Simulation summary

Task: estimate the PBEsol result for Ruddlesden-Popper Sr₄Ti₃O₁₀ with Sr-site Ca substitution (x = 2/2 per formula unit) (lowest arrangement found, stress-free, space group Pc, the ideal Ruddlesden-Popper cell's axes a ≤ b) (remark: not checked against measurements; the Ruddlesden-Popper cell can't hold tilts that may lower it).
Answer: lattice constant a 3.887 Å, lattice constant b 3.887 Å, lattice constant c 27.536 Å, volume per formula unit 208.05 Å³, mean bond angle at the anions that join octahedra 169.7 degrees and largest deviation of a cell angle from 90° 0.3 degrees

Q: What does PBEsol give for Be-doped layered hexagonal ZnO (8.33% of cation sites, layers held flat) (clamped to the wurtzite phase's (0001) plane at +1% biaxial strain, one quasi-random Zn44Be4O48 cell) (remark: not checked against measurements)?
A: The lattice constant a is 3.214 Å and the lattice constant c is 4.876 Å.

Task: estimate the r²SCAN result for Li/Ta co-doped rocksalt AlN with 12.5% Li and 12.5% Ta on the cation sites (stress-free, one quasi-random Al36Li6Ta6N48 cell) (remark: not checked against measurements).
Answer: lattice constant a 4.121 Å

Task: estimate the r²SCAN result for GaN, layered hexagonal, buckling suppressed by constraint, cation-site dopants Ca (4.17%) and Sn (4.17%) (stress-free, one quasi-random Ga44Ca2Sn2N48 cell) (remark: not checked against measurements).
Answer: lattice constant a 3.347 Å and lattice constant c 4.744 Å

Task: estimate the LDA result for zinc-blende Al₀.₇₅Sc₀.₂₅N co-doped with 2.08% Ca on the cation sublattice and 2.08% O on the anion sublattice (stress-free, one quasi-random Al35Sc12CaN47O cell) (remark: not checked against measurements).
Answer: lattice constant a 4.472 Å

Task: estimate the HSE06 result for polar orthorhombic (Pca21) Hf₀.₅Zr₀.₅O₂ with Mg on 6.25% of the cation sites and Ta on 12.5% of the cation sites (stress-free, one quasi-random Hf13Zr13Ta4Mg2O64 cell) (remark: not checked against measurements).
Answer: lattice constant a 5.248 Å, lattice constant b 5.015 Å and lattice constant c 5.054 Å

Q: What does LDA give for polar orthorhombic (Pca21) ZrO₂ with Zn on 6.25% of the cation sites and W on 6.25% of the cation sites (stress-free, one quasi-random Zr28Zn2W2O64 cell) (remark: not checked against measurements)?
A: The lattice constant a is 5.202 Å, the lattice constant b is 4.993 Å and the lattice constant c is 5.018 Å.

Task: estimate the LDA result for orthorhombic Pca2_1 Hf₀.₅Zr₀.₅O₂:Sr (3.12% of cation sites) with compensating vacancies on 1.56% and additional uncompensated vacancies on 1.56% of the O sites (stress-free, one quasi-random Zr16Hf15SrO62 cell) (remark: not checked against measurements).
Answer: lattice constant a 5.186 Å, lattice constant b 5.009 Å and lattice constant c 5.041 Å

Q: What does LDA give for ZrO₂:S in the polar Pca21 orthorhombic phase, 1.56% anion-site substitution (stress-free, Zr32O63S cell) (remark: not checked against measurements)?
A: The lattice constant a is 5.231 Å, the lattice constant b is 5.034 Å and the lattice constant c is 5.035 Å.

Task: estimate the r²SCAN result for rs-GaN with 8.33 cation% Fe (stress-free, one quasi-random Ga44Fe4N48 cell) (remark: not checked against measurements; an electronic state is unsure).
Answer: lattice constant a 4.224 Å

Q: What does r²SCAN+rVV10 give for vacancy-compensated K-doped Pca2₁ HfO₂, K on 6.25% of cation sites and vacancies on 4.69% of O sites (stress-free, one quasi-random Hf30K2O61 cell) (remark: not checked against measurements; the polar phase is strongly distorted)?
A: The lattice constant a is 5.211 Å, the lattice constant b is 5.034 Å and the lattice constant c is 5.099 Å.

Task: estimate the r²SCAN result for AlN, layered hexagonal, buckling suppressed by constraint, cation-site dopants Mg (8.33%) and Si (8.33%) (clamped to the wurtzite phase's (0001) plane at +1% biaxial strain, one quasi-random Al40Mg4Si4N48 cell) (remark: not checked against measurements).
Answer: lattice constant a 3.144 Å and lattice constant c 4.361 Å

Q: What does PBEsol give for AlN, layered hexagonal, buckling suppressed by constraint, cation-site dopants Zn (16.7%) and Zr (16.7%) (clamped to the wurtzite phase's (0001) plane at -2% biaxial strain, one quasi-random Al32Zn8Zr8N48 cell) (remark: not checked against measurements)?
A: The lattice constant a is 3.161 Å and the lattice constant c is 4.775 Å.

Task: estimate the LDA result for rs-CaO (16-f.u. supercell, 4 Ca replaced with Be) (one quasi-random cell, stress-free, space group P1, pseudocubic axes a ≤ b ≤ c) (remark: not checked against measurements).
Answer: lattice constant a 4.610 Å, lattice constant b 4.652 Å, lattice constant c 4.677 Å, volume per formula unit 24.99 Å³ and largest deviation of a cell angle from 90° 4.2 degrees

Task: estimate the r²SCAN+rVV10 result for (Nd, Al) co-substituted perovskite BaTiO₃ (6 Nd on Ba sites and 6 Al on Ti sites per 8 formula units) (one quasi-random cell, stress-free, space group Ama2, pseudocubic axes a ≤ b ≤ c) (remark: not checked against measurements).
Answer: lattice constant a 3.792 Å, lattice constant b 3.819 Å, lattice constant c 3.819 Å, volume per formula unit 55.30 Å³, mean bond angle at the anions that join octahedra 167.5 degrees and largest deviation of a cell angle from 90° 0.2 degrees

Q: What does r²SCAN+rVV10 give for zinc blende Zn0.67Mg0.33O with Ca on 4.17% of the cation sites (stress-free, one quasi-random Zn30Mg16Ca2O48 cell) (remark: not checked against measurements)?
A: The lattice constant a is 4.566 Å.

Task: estimate the PBEsol result for boron and lutetium co-doped zinc blende AlN, 16.7 at.% B and 16.7 at.% Lu on the cation sublattice (stress-free, one quasi-random Al32B8Lu8N48 cell) (remark: not checked against measurements).
Answer: lattice constant a 4.396 Å

Q: What does LDA give for sphalerite-type ZnO with Mn occupying 25% of the cation sublattice (stress-free, one quasi-random Zn36Mn12O48 cell) (remark: not checked against measurements; an electronic state is unsure)?
A: The lattice constant a is 4.525 Å.

Q: What does PBEsol give for polar orthorhombic (Pca21) Hf0.5Zr0.5O2 with Ho on 12.5% of the cation sites and compensating vacancies on 3.12% of the O sites (stress-free, one quasi-random Hf14Zr14Ho4O62 cell) (remark: not checked against measurements)?
A: The lattice constant a is 5.247 Å, the lattice constant b is 5.072 Å and the lattice constant c is 5.118 Å.

Task: estimate the PBEsol result for lithium and tantalum co-doped zinc blende AlN, 4.17 at.% Li and 4.17 at.% Ta on the cation sublattice (stress-free, one quasi-random Al44Li2Ta2N48 cell) (remark: not checked against measurements).
Answer: lattice constant a 4.403 Å

Task: estimate the r²SCAN result for Al-doped ferroelectric ZrO₂ (Pca21, 12.5% cation substitution, 3.12% of O sites vacant for charge compensation) with dopants filling adjacent (001) cation planes one after another (stress-free, Zr28Al4O62 cell) (remark: not checked against measurements; the polar phase is strongly distorted).
Answer: lattice constant a 5.275 Å, lattice constant b 5.045 Å and lattice constant c 5.059 Å

Task: estimate the PBEsol result for Al₀.₇₅Sc₀.₂₅N with 6.25% cation-site Hf doping compensated by 2.08% cation-site vacancies in the layered-hexagonal (h-BN-type) phase, layers held planar (clamped to the wurtzite phase's (0001) plane at +1% biaxial strain, one quasi-random Al32Sc12Hf3N48 cell) (remark: not checked against measurements).
Answer: lattice constant a 3.315 Å and lattice constant c 4.425 Å

Q: What does r²SCAN+rVV10 give for zinc and hafnium co-doped zinc blende Al₀.₇₅Sc₀.₂₅N, 8.33 at.% Zn and 8.33 at.% Hf on the cation sublattice (stress-free, one quasi-random Al28Sc12Hf4Zn4N48 cell) (remark: not checked against measurements)?
A: The lattice constant a is 4.554 Å.

Q: What does r²SCAN+rVV10 give for Ruddlesden-Popper Sr₅Ti₄O₁₃ with Sr-site Pb substitution (x = 1/2 per formula unit) (stress-free, space group P1, the ideal Ruddlesden-Popper cell's axes a ≤ b) (remark: not checked against measurements)?
A: The lattice constant a is 3.892 Å, the lattice constant b is 3.900 Å, the lattice constant c is 35.970 Å, the volume per formula unit is 272.98 Å³, the mean bond angle at the anions that join octahedra is 175.4 degrees and the largest deviation of a cell angle from 90° is 0.4 degrees.

Task: estimate the PBEsol result for wurtzite-type GaN with strontium substituted on 16.7% and tin on 16.7% of the cation sites (stress-free, one quasi-random Ga32Sr8Sn8N48 cell) (remark: not checked against measurements).
Answer: lattice constant a 3.364 Å and lattice constant c 5.425 Å

Task: estimate the PBEsol result for ZnO in the NaCl (B1) structure with 4.17% yttrium on the metal sites and compensating metal vacancies on 2.08% of them (stress-free, one quasi-random Zn45Y2O48 cell) (remark: not checked against measurements).
Answer: lattice constant a 4.289 Å

Q: What does r²SCAN+rVV10 give for wurtzite ZnS doped with 41.7% Cd on the cation sites (stress-free, one quasi-random Zn28Cd20S48 cell) (remark: not checked against measurements)?
A: The lattice constant a is 3.933 Å and the lattice constant c is 6.439 Å.

Q: What does r²SCAN+rVV10 give for zinc and germanium co-doped zinc blende AlN, 8.33 at.% Zn and 8.33 at.% Ge on the cation sublattice (stress-free, one quasi-random Al40Zn4Ge4N48 cell) (remark: not checked against measurements)?
A: The lattice constant a is 4.387 Å.

Q: What does r²SCAN give for zinc blende AlN with Li on 4.17% of the cation sites and Si on 8.33% of the cation sites (stress-free, one quasi-random Al42Si4Li2N48 cell) (remark: not checked against measurements)?
A: The lattice constant a is 4.359 Å.